Simulation summary

Hf4CuC2S (#187) by HSE03 -> density of states within about 0.2 eV of the Fermi energy 0.510 states/eV per atom
V4PtZn (#123) by rSCAN -> density of states within about 0.2 eV of the Fermi energy 0.944 states/eV per atom
Rh3Cu (#123) by rev-vdW-DF2 -> density of states within about 0.2 eV of the Fermi energy 1.065 states/eV per atom, mean magnitude of the group velocity on the Fermi surface 3.743 10⁵ m/s
Zr2WRh (#123) by HSE06 hybrid DFT -> density of states within about 0.2 eV of the Fermi energy 0.505 states/eV per atom, mean magnitude of the group velocity on the Fermi surface 4.723 10⁵ m/s, modulus of rigidity (Hill average) 54.70 GPa, VRH-averaged elastic modulus E 149.0 GPa, elastic modulus C11 234.3 GPa, elastic modulus C12 191.9 GPa
NbZn6Sn (P4/mmm), on the lattice of NbPd6Sn by HSEsol+SOC -> density of states within about 0.2 eV of the Fermi energy 0.300 states/eV per atom
C15 NbCr2 (Fd-3m) by HISS -> density of states within about 0.2 eV of the Fermi energy 0.488 states/eV per atom
Ti4ZnInO2 (#187), (10-10) biaxial strain, ε = +2.4% by vdW-DF3-opt1 -> density of states within about 0.2 eV of the Fermi energy 0.685 states/eV per atom, ΔE vs. the undeformed cell 11.19 meV atom⁻¹, mean in-plane stress σ∥ (positive = tensile) 5.829 GPa
CaAu2Al (#166) by MN12-L -> density of states within about 0.2 eV of the Fermi energy 0.440 states/eV per atom, mean magnitude of the group velocity on the Fermi surface 7.843 10⁵ m/s
VRh (#10) by optB88-vdW -> density of states within about 0.2 eV of the Fermi energy 0.750 states/eV per atom
PdAg3 (#194) by r2SCAN meta-GGA -> density of states within about 0.2 eV of the Fermi energy 0.262 states/eV per atom
IrCo7 (#225), constrained to the IrRh7 lattice by r2SCAN meta-GGA -> density of states within about 0.2 eV of the Fermi energy 0.672 states/eV per atom, DOS spin polarization near EF -66.15 %, largest local spin magnetic moment μ_spin 2.108 μB
Ti4AlSn (#12) by r²SCAN+SOC -> density of states within about 0.2 eV of the Fermi energy 0.621 states/eV per atom
CrFeCoPb (#216) by DFT-LDA -> density of states within about 0.2 eV of the Fermi energy 0.973 states/eV per atom, mean magnitude of the group velocity on the Fermi surface 1.351 10⁵ m/s, DOS spin polarization near EF 88.41 %, largest local spin magnetic moment μ_spin 1.884 μB
Pt4GeSi (P4/mmm) by GGA-PBEsol -> density of states within about 0.2 eV of the Fermi energy 0.278 states/eV per atom, modulus of rigidity (Hill average) 65.63 GPa, VRH-averaged elastic modulus E 178.5 GPa, elastic modulus C11 293.8 GPa, elastic modulus C12 216.9 GPa, elastic modulus C13 169.1 GPa
TiAu2 (#139), +2.4% strain applied along the [100] axis by r2SCAN meta-GGA -> density of states within about 0.2 eV of the Fermi energy 0.448 states/eV per atom, mean magnitude of the group velocity on the Fermi surface 3.262 10⁵ m/s, DOS spin polarization near EF 40.01 %, largest local spin magnetic moment μ_spin 0.468 μB, ΔE vs. the undeformed cell -0.122 meV atom⁻¹, uniaxial stress (tension positive) -0.279 GPa
Hf2Rh (#164) by r2SCAN meta-GGA -> density of states within about 0.2 eV of the Fermi energy 1.399 states/eV per atom
Y2Pt2Au (#71) by WC (remark: doubtful: the average over energy may be far from the value at the Fermi level itself, and can even change the other way) -> density of states within about 0.2 eV of the Fermi energy 0.460 states/eV per atom
Y4HfRu (P4/mmm) by HSE06 hybrid DFT -> density of states within about 0.2 eV of the Fermi energy 0.828 states/eV per atom
WPt (#38) by HSE06 hybrid DFT -> density of states within about 0.2 eV of the Fermi energy 0.381 states/eV per atom, modulus of rigidity (Hill average) 151.5 GPa, VRH-averaged elastic modulus E 393.2 GPa, Poisson's ratio (Voigt–Reuss–Hill average) 0.298, longitudinal wave velocity of the polycrystalline aggregate 5.043 km s⁻¹, polycrystalline transverse sound velocity 2.706 km s⁻¹
Ta2AlC MAX phase (P63/mmc), -1.2% biaxial strain in the (10-10) plane by r²SCAN+SOC -> density of states within about 0.2 eV of the Fermi energy 0.324 states/eV per atom, ΔE vs. the undeformed cell 5.055 meV atom⁻¹, mean in-plane stress σ∥ (positive = tensile) -4.855 GPa
HfTiMnNi (#99) by HSE06 hybrid DFT -> density of states within about 0.2 eV of the Fermi energy 0.453 states/eV per atom, mean magnitude of the group velocity on the Fermi surface 4.299 10⁵ m/s
LaTi2PdRh (#107) by MS-B86bl -> density of states within about 0.2 eV of the Fermi energy 0.828 states/eV per atom
NbAuLi (#67), external pressure of 12 GPa by GGA-PBEsol -> density of states within about 0.2 eV of the Fermi energy 0.519 states/eV per atom
HfRhNiCu (#47), biaxially strained by +1.6% in the (001) plane, cell otherwise fixed by GAM -> density of states within about 0.2 eV of the Fermi energy 0.320 states/eV per atom, mean magnitude of the group velocity on the Fermi surface 2.906 10⁵ m/s, ΔE vs. the undeformed cell 7.474 meV atom⁻¹, mean in-plane stress σ∥ (positive = tensile) 5.357 GPa